Simulation summary

We ran PBEsol on the point defect Sb_V in TiVO4 in Pca21 (1 out of 8) (remark: doubtful: the cell isn't fully relaxed) and found that its net spin moment of the cell is 8 μB and its largest spin moment on one atom is 0.906 μB. We ran rMS-RPBEl on a (100)-oriented surface of Sn2SbSe4 in Fdd2 (10.4 Å slab) (remark: doubtful: it includes the strain energy of another functional's geometry) and found that its surface energy is 0.16 J/m2. We ran r2SCAN+rVV10 on the neutral point defect Mn_Mo (site 1 of 3) in Nb6Mo5Mn in Immm (24-atom supercell) and found that its density of states within about 0.4 eV of the Fermi level is 0.650 states/eV per atom. We ran LDA on Sc4MgCdS8 in F-43m and found that its energy of mixing from Sc2CdS4 and Sc2MgS4 in the Fd-3m structure is 0.494 meV/atom. We ran HSE06 on the (100) surface of CaRhPtGa2 in P4/nmm (6.4 Å film) (remark: doubtful: it includes the strain energy of another functional's geometry) and found that its surface energy is 1.24 J/m2. We ran PBEsol on the (10-10) surface of Ti3Nb3GeSi2 in P-62m (5.9 Å film) and found that its theoretical band gap is 0.00 eV. We ran rev-vdW-DF2 on the neutral point defect V_Hf (3-fold site) in Hf2SnS5Te in P3m1 (36-atom supercell) and found that its density of states within about 0.4 eV of the Fermi level is 0.163 states/eV per atom. We ran r2SCAN+rVV10 on a (11-20)-oriented surface of TaFeB4 in P6/mmm (9.3 Å slab) (remark: doubtful: it includes the strain energy of another functional's geometry) and found that its surface energy is 3.10 J/m2. When the neutral point defect V_S in PdNi2S4 in I41/amd (28-atom supercell) is calculated with r2SCAN, the density of states within about 0.4 eV of the Fermi level is 0.481 states/eV per atom. When Mo substituting for Ta in TaVN in P3m1 (1 in 9) is calculated with r2SCAN, the lattice constant a is 2.984 Å, the lattice constant c is 4.632 Å, the mean distance from the doped site to its 3 nearest neighbours is 2.163 Å and the change in volume per atom is -0.583 %. When W6PtAl in Pm-3 is calculated with r2SCAN, the lattice constant a is 4.995 Å, the density is 17.65 g/cm³, the mean distance to the nearest neighbour is 2.545 Å and the mean distance from W to its 14 nearest neighbours is 2.903 Å. When Mg2In9Sn in P4/mmm is calculated with HSE06, the density of states within about 0.4 eV of the Fermi level is 0.391 states/eV per atom.